Calculated properties

crystal & symmetry & case & theory & average volume per atom [Å³/atom] \\
\hline
ordered Cd$_{0.25}$Hg$_{0.25}$Zn$_{0.5}$Te & Pm & biaxial ε$_∥$ = -2.4%, (001) plane & GGA-PBEsol & 30 \\